With RPBE + transition-state theory with r2SCAN vibrations, we obtain for CaSi (Cmcm) (0.2 at.% excess Ca) (remark: the same calculation in r2SCAN missed its lab check on diffusion in compounds; a lower path may exist) an activation energy for net-transport (non-tracer) diffusion of whole formula units along the a axis at 300 °C of 3.49 eV, a log10 of the mass-transport (not tracer) diffusion coefficient of whole formula units in cm²/s at 100 °C along the a axis of -45.2, a log10 of the mass-transport (not tracer) diffusion coefficient of whole formula units in cm²/s at 300 °C along the a axis of -29.6 and a log10 of the mass-transport (not tracer) diffusion coefficient of whole formula units in cm²/s at 400 °C along the a axis of -25.0.
With r2SCAN + transition-state theory with r2SCAN vibrations, we obtain for Pt2Si (I4/mmm) (0.2 at.% excess Si) (remark: this method missed its lab check on diffusion in compounds; a lower path may exist) a diffusion activation energy Q in the c direction at 300 °C for net transport of entire formula units (not tracer diffusion) of 2.07 eV, a lg(D_∥c/(cm²/s)) for net, non-tracer transport of complete formula units, T = 100 °C of -30.7, a lg(D_∥c/(cm²/s)) for net, non-tracer transport of complete formula units, T = 300 °C of -20.9, a lg(D_∥c/(cm²/s)) for net, non-tracer transport of complete formula units, T = 400 °C of -18.1, a D_0,c(formula unit), net transport, not tracer of 0.002 cm²/s and a diffusional activation volume, net transport of stoichiometric formula units rather than tracer, c direction of 0.76 atomic volumes.
Calculations on Ru2Al3 (I4/mmm, #139) (exactly stoichiometric) with RPBE + transition-state theory with r2SCAN vibrations (remark: the same calculation in r2SCAN missed its lab check on diffusion in compounds; uses lower magnetic states in which it wasn't relaxed; a lower path may exist) yield a local Arrhenius slope −k_B ∂ln D/∂(1/T) at 300 °C for net-transport, non-tracer D of whole formula units within the basal plane of 4.20 eV, a lg(D_⊥c/(cm²/s)) for net, non-tracer transport of complete formula units, T = 100 °C of -57.0, a lg(D_⊥c/(cm²/s)) for net, non-tracer transport of complete formula units, T = 300 °C of -37.2 and a lg(D_⊥c/(cm²/s)) for net, non-tracer transport of complete formula units, T = 400 °C of -31.7.
Calculations on Al8Mo3 (C2/m, #12) (at stoichiometry, unit cell with monoclinic angle β = 101°) with PBEsol + transition-state theory with r2SCAN vibrations (remark: the same calculation in r2SCAN missed its lab check on diffusion in compounds; a lower path may exist) yield a diffusion activation energy Q in the c direction at 300 °C for net transport of entire formula units (not tracer diffusion) of 5.01 eV, a lg(D_∥c/(cm²/s)) for net, non-tracer transport of complete formula units, T = 100 °C of -67.2, a lg(D_∥c/(cm²/s)) for net, non-tracer transport of complete formula units, T = 300 °C of -43.7 and a lg(D_∥c/(cm²/s)) for net, non-tracer transport of complete formula units, T = 400 °C of -37.2.
Calculations on Al3Lu (Pm-3m, #221) (exactly stoichiometric) with r2SCAN + transition-state theory with r2SCAN vibrations (remark: this method missed its lab check on diffusion in compounds; a lower path may exist) yield an E_a(D_f.u., 300 °C) for net transport of whole formula units, non-tracer of 4.38 eV, a log10 of the mass-transport (not tracer) diffusion coefficient of whole formula units in cm²/s at 100 °C of -55.7, a log10 of the mass-transport (not tracer) diffusion coefficient of whole formula units in cm²/s at 300 °C of -35.1, a log10 of the mass-transport (not tracer) diffusion coefficient of whole formula units in cm²/s at 400 °C of -29.4, a pre-exponential term in the Arrhenius fit of the net-transport diffusivity of entire formula units (not a tracer diffusivity) of 3000 cm²/s and a ΔV* for diffusion of whole formula units (net transport, not tracer) of 0.90 atomic volumes.
Calculations on copper dialuminide (I4/mcm, #140) (exactly stoichiometric) with PBEsol + transition-state theory with r2SCAN vibrations (remark: the same calculation in r2SCAN missed its lab check on diffusion in compounds; a lower path may exist) yield a diffusion activation energy Q in the c direction at 300 °C for net transport of entire formula units (not tracer diffusion) of 1.91 eV, a lg(D_∥c/(cm²/s)) for net, non-tracer transport of complete formula units, T = 100 °C of -27.1, a lg(D_∥c/(cm²/s)) for net, non-tracer transport of complete formula units, T = 300 °C of -18.1 and a lg(D_∥c/(cm²/s)) for net, non-tracer transport of complete formula units, T = 400 °C of -15.6.
Calculations on gold dialuminide (Fm-3m, #225) (Au excess of 0.2 at.%) with r2SCAN + transition-state theory with r2SCAN vibrations (remark: this method missed its lab check on diffusion in compounds; a lower path may exist) yield an E_a(D_f.u., 300 °C) for net transport of whole formula units, non-tracer of 2.10 eV, a log10 of the mass-transport (not tracer) diffusion coefficient of whole formula units in cm²/s at 100 °C of -30.4, a log10 of the mass-transport (not tracer) diffusion coefficient of whole formula units in cm²/s at 300 °C of -20.6, a log10 of the mass-transport (not tracer) diffusion coefficient of whole formula units in cm²/s at 400 °C of -17.9, a pre-exponential term in the Arrhenius fit of the net-transport diffusivity of entire formula units (not a tracer diffusivity) of 0.007 cm²/s and a ΔV* for diffusion of whole formula units (net transport, not tracer) of 0.62 atomic volumes.
With PBEsol + transition-state theory with r2SCAN vibrations, we obtain for tantalum trialuminide (I4/mmm, #139) (tetragonal D0_22, Ta excess of 0.2 at.%) (remark: the same calculation in r2SCAN missed its lab check on diffusion in compounds; a lower path may exist) a diffusion activation energy Q in the c direction at 300 °C for net transport of entire formula units (not tracer diffusion) of 2.77 eV, a lg(D_∥c/(cm²/s)) for net, non-tracer transport of complete formula units, T = 100 °C of -40.7, a lg(D_∥c/(cm²/s)) for net, non-tracer transport of complete formula units, T = 300 °C of -27.6 and a lg(D_∥c/(cm²/s)) for net, non-tracer transport of complete formula units, T = 400 °C of -24.0.
Calculations on OsAl (Pm-3m, #221) (Os excess of 0.2 at.%) with RPBE + transition-state theory with r2SCAN vibrations (remark: the same calculation in r2SCAN missed its lab check on diffusion in compounds; a lower path may exist; uses lower magnetic states in which it wasn't relaxed) yield an E_a(D_f.u., 300 °C) for net transport of whole formula units, non-tracer of 4.56 eV, a log10 of the mass-transport (not tracer) diffusion coefficient of whole formula units in cm²/s at 100 °C of -61.2, a log10 of the mass-transport (not tracer) diffusion coefficient of whole formula units in cm²/s at 300 °C of -39.8 and a log10 of the mass-transport (not tracer) diffusion coefficient of whole formula units in cm²/s at 400 °C of -33.9.
With RPBE + transition-state theory with r2SCAN vibrations, we obtain for trimolybdenum silicide (Pm-3n, #223) (Si excess of 0.2 at.%) (remark: the same calculation in r2SCAN missed its lab check on diffusion in compounds; a lower path may exist) an E_a(D_f.u., 300 °C) for net transport of whole formula units, non-tracer of 2.74 eV, a log10 of the mass-transport (not tracer) diffusion coefficient of whole formula units in cm²/s at 100 °C of -41.4, a log10 of the mass-transport (not tracer) diffusion coefficient of whole formula units in cm²/s at 300 °C of -28.4 and a log10 of the mass-transport (not tracer) diffusion coefficient of whole formula units in cm²/s at 400 °C of -24.9.
Calculations on Ni5Al3 (Cmmm, #65) (0.2 at.% Al excess, a < b) with r2SCAN + transition-state theory with r2SCAN vibrations (remark: this method missed its lab check on diffusion in compounds; a lower path may exist) yield a diffusion activation energy Q in the c direction at 300 °C for net transport of entire formula units (not tracer diffusion) of 3.08 eV, a lg(D_∥c/(cm²/s)) for net, non-tracer transport of complete formula units, T = 100 °C of -41.7, a lg(D_∥c/(cm²/s)) for net, non-tracer transport of complete formula units, T = 300 °C of -27.7, a lg(D_∥c/(cm²/s)) for net, non-tracer transport of complete formula units, T = 400 °C of -23.7, a D_0,c(formula unit), net transport, not tracer of 0.2 cm²/s and a diffusional activation volume, net transport of stoichiometric formula units rather than tracer, c direction of 0.79 atomic volumes.
With RPBE + transition-state theory with r2SCAN vibrations, we obtain for niobium disilicide (P6_222, #180) (Nb excess of 0.2 at.%) (remark: the same calculation in r2SCAN missed its lab check on diffusion in compounds; a lower path may exist) a diffusion activation energy Q in the c direction at 300 °C for net transport of entire formula units (not tracer diffusion) of 1.96 eV, a lg(D_∥c/(cm²/s)) for net, non-tracer transport of complete formula units, T = 100 °C of -29.3, a lg(D_∥c/(cm²/s)) for net, non-tracer transport of complete formula units, T = 300 °C of -20.0 and a lg(D_∥c/(cm²/s)) for net, non-tracer transport of complete formula units, T = 400 °C of -17.5.
Calculations on Al5W (P6_322, #182) (W excess of 0.2 at.%) with r2SCAN + transition-state theory with r2SCAN vibrations (remark: this method missed its lab check on diffusion in compounds; a lower path may exist) yield a diffusion activation energy Q in the c direction at 300 °C for net transport of entire formula units (not tracer diffusion) of 3.24 eV, a lg(D_∥c/(cm²/s)) for net, non-tracer transport of complete formula units, T = 100 °C of -46.5, a lg(D_∥c/(cm²/s)) for net, non-tracer transport of complete formula units, T = 300 °C of -31.2, a lg(D_∥c/(cm²/s)) for net, non-tracer transport of complete formula units, T = 400 °C of -27.0, a D_0,c(formula unit), net transport, not tracer of 0.002 cm²/s and a diffusional activation volume, net transport of stoichiometric formula units rather than tracer, c direction of 0.78 atomic volumes.
With RPBE + transition-state theory with r2SCAN vibrations, we obtain for TiSi2 (Cmcm) (0.2 at.% excess Ti) (remark: the same calculation in r2SCAN missed its lab check on diffusion in compounds; leaves out a mechanism that could be faster; a lower path may exist) an activation energy for net-transport (non-tracer) diffusion of whole formula units along the a axis at 300 °C of 4.55 eV, a log10 of the mass-transport (not tracer) diffusion coefficient of whole formula units in cm²/s at 100 °C along the a axis of -58.1, a log10 of the mass-transport (not tracer) diffusion coefficient of whole formula units in cm²/s at 300 °C along the a axis of -36.8 and a log10 of the mass-transport (not tracer) diffusion coefficient of whole formula units in cm²/s at 400 °C along the a axis of -30.8.
With r2SCAN + transition-state theory with r2SCAN vibrations, we obtain for Al3Li (Pm-3m) (0.2 at.% excess Al) (remark: this method missed its lab check on diffusion in compounds; a lower path may exist) an E_a(D_f.u., 300 °C) for net transport of whole formula units, non-tracer of 1.87 eV, a log10 of the mass-transport (not tracer) diffusion coefficient of whole formula units in cm²/s at 100 °C of -25.3, a log10 of the mass-transport (not tracer) diffusion coefficient of whole formula units in cm²/s at 300 °C of -16.7, a log10 of the mass-transport (not tracer) diffusion coefficient of whole formula units in cm²/s at 400 °C of -14.3, a pre-exponential term in the Arrhenius fit of the net-transport diffusivity of entire formula units (not a tracer diffusivity) of 0.5 cm²/s and a ΔV* for diffusion of whole formula units (net transport, not tracer) of 1.01 atomic volumes.
Calculations on HfSi2 (Cmcm) (0.2 at.% excess Si) with RPBE + transition-state theory with r2SCAN vibrations (remark: the same calculation in r2SCAN missed its lab check on diffusion in compounds; a lower path may exist) yield a diffusion activation energy Q in the c direction at 300 °C for net transport of entire formula units (not tracer diffusion) of 3.18 eV, a lg(D_∥c/(cm²/s)) for net, non-tracer transport of complete formula units, T = 100 °C of -44.3, a lg(D_∥c/(cm²/s)) for net, non-tracer transport of complete formula units, T = 300 °C of -29.3 and a lg(D_∥c/(cm²/s)) for net, non-tracer transport of complete formula units, T = 400 °C of -25.1.
With r2SCAN + transition-state theory with r2SCAN vibrations, we obtain for pentatungsten trisilicide (I4/mcm, #140) (W excess of 0.2 at.%) (remark: this method missed its lab check on diffusion in compounds; leaves out a mechanism that could be faster; a lower path may exist) a diffusion activation energy Q in the c direction at 300 °C for net transport of entire formula units (not tracer diffusion) of 3.69 eV, a lg(D_∥c/(cm²/s)) for net, non-tracer transport of complete formula units, T = 100 °C of -50.2, a lg(D_∥c/(cm²/s)) for net, non-tracer transport of complete formula units, T = 300 °C of -32.8, a lg(D_∥c/(cm²/s)) for net, non-tracer transport of complete formula units, T = 400 °C of -28.0, a D_0,c(formula unit), net transport, not tracer of 0.4 cm²/s and a diffusional activation volume, net transport of stoichiometric formula units rather than tracer, c direction of 0.62 atomic volumes.
Calculations on zirconium trialuminide (Pm-3m, #221) (Al excess of 0.2 at.%) with r2SCAN + transition-state theory with r2SCAN vibrations (remark: this method missed its lab check on diffusion in compounds; a lower path may exist) yield an E_a(D_f.u., 300 °C) for net transport of whole formula units, non-tracer of 3.38 eV, a log10 of the mass-transport (not tracer) diffusion coefficient of whole formula units in cm²/s at 100 °C of -45.8, a log10 of the mass-transport (not tracer) diffusion coefficient of whole formula units in cm²/s at 300 °C of -29.9, a log10 of the mass-transport (not tracer) diffusion coefficient of whole formula units in cm²/s at 400 °C of -25.4, a pre-exponential term in the Arrhenius fit of the net-transport diffusivity of entire formula units (not a tracer diffusivity) of 0.7 cm²/s and a ΔV* for diffusion of whole formula units (net transport, not tracer) of 1.38 atomic volumes.
With r2SCAN + transition-state theory with r2SCAN vibrations, we obtain for Re2Al (I4/mmm, #139) (exactly stoichiometric) (remark: this method missed its lab check on diffusion in compounds; a lower path may exist) a diffusion activation energy Q in the c direction at 300 °C for net transport of entire formula units (not tracer diffusion) of 7.50 eV, a lg(D_∥c/(cm²/s)) for net, non-tracer transport of complete formula units, T = 100 °C of -98.6, a lg(D_∥c/(cm²/s)) for net, non-tracer transport of complete formula units, T = 300 °C of -63.3, a lg(D_∥c/(cm²/s)) for net, non-tracer transport of complete formula units, T = 400 °C of -53.5, a D_0,c(formula unit), net transport, not tracer of 500 cm²/s and a diffusional activation volume, net transport of stoichiometric formula units rather than tracer, c direction of 0.89 atomic volumes.
With r2SCAN + transition-state theory with r2SCAN vibrations, we obtain for zirconium disilicide (Cmcm, #63) (Zr excess of 0.2 at.%) (remark: this method missed its lab check on diffusion in compounds; a lower path may exist) a diffusion activation energy Q in the c direction at 300 °C for net transport of entire formula units (not tracer diffusion) of 2.04 eV, a lg(D_∥c/(cm²/s)) for net, non-tracer transport of complete formula units, T = 100 °C of -35.1, a lg(D_∥c/(cm²/s)) for net, non-tracer transport of complete formula units, T = 300 °C of -25.5, a lg(D_∥c/(cm²/s)) for net, non-tracer transport of complete formula units, T = 400 °C of -22.8, a D_0,c(formula unit), net transport, not tracer of 3e-08 cm²/s and a diffusional activation volume, net transport of stoichiometric formula units rather than tracer, c direction of -1.43 atomic volumes.
With r2SCAN + transition-state theory with r2SCAN vibrations, we obtain for titanium trialuminide (I4/mmm, #139) (tetragonal D0_22, Ti excess of 0.2 at.%) (remark: this method missed its lab check on diffusion in compounds; uses lower magnetic states in which it wasn't relaxed) a local Arrhenius slope −k_B ∂ln D/∂(1/T) at 300 °C for net-transport, non-tracer D of whole formula units within the basal plane of 3.19 eV, a lg(D_⊥c/(cm²/s)) for net, non-tracer transport of complete formula units, T = 100 °C of -45.7, a lg(D_⊥c/(cm²/s)) for net, non-tracer transport of complete formula units, T = 300 °C of -30.7, a lg(D_⊥c/(cm²/s)) for net, non-tracer transport of complete formula units, T = 400 °C of -26.5, a basal-plane Arrhenius prefactor of the formula-unit diffusivity for net mass transport, non-tracer of 0.002 cm²/s and a ΔV* of the net-transport diffusivity of whole formula units (not tracer), in the basal plane of 1.01 atomic volumes.
Calculations on dipalladium silicide (P-62m, #189) (Si excess of 0.2 at.%) with r2SCAN + transition-state theory with r2SCAN vibrations (remark: this method missed its lab check on diffusion in compounds; the crystal distorts easily, so it may depend on the cell; a lower path may exist) yield a diffusion activation energy Q in the c direction at 300 °C for net transport of entire formula units (not tracer diffusion) of 1.43 eV and a diffusional activation volume, net transport of stoichiometric formula units rather than tracer, c direction of 0.79 atomic volumes.
Calculations on titanium monosilicide (Pnma, #62) (Ti excess of 0.2 at.%) with PBEsol + transition-state theory with r2SCAN vibrations (remark: the same calculation in r2SCAN missed its lab check on diffusion in compounds; leaves out a mechanism that could be faster; a lower path may exist) yield a local Arrhenius slope −k_B ∂ln D/∂(1/T) at 300 °C for net-transport, non-tracer D of whole formula units along b of 1.35 eV, a log10 of the mass-transport (not tracer) diffusion coefficient of whole formula units in cm²/s at 100 °C along the b axis of -24.0, a log10 of the mass-transport (not tracer) diffusion coefficient of whole formula units in cm²/s at 300 °C along the b axis of -17.5 and a log10 of the mass-transport (not tracer) diffusion coefficient of whole formula units in cm²/s at 400 °C along the b axis of -15.8.
Calculations on Al5Mo (R-3c, #167) (exactly stoichiometric) with PBEsol + transition-state theory with r2SCAN vibrations (remark: the same calculation in r2SCAN missed its lab check on diffusion in compounds; a lower path may exist) yield a local Arrhenius slope −k_B ∂ln D/∂(1/T) at 300 °C for net-transport, non-tracer D of whole formula units within the basal plane of 4.69 eV, a lg(D_⊥c/(cm²/s)) for net, non-tracer transport of complete formula units, T = 100 °C of -61.1, a lg(D_⊥c/(cm²/s)) for net, non-tracer transport of complete formula units, T = 300 °C of -38.9 and a lg(D_⊥c/(cm²/s)) for net, non-tracer transport of complete formula units, T = 400 °C of -32.8.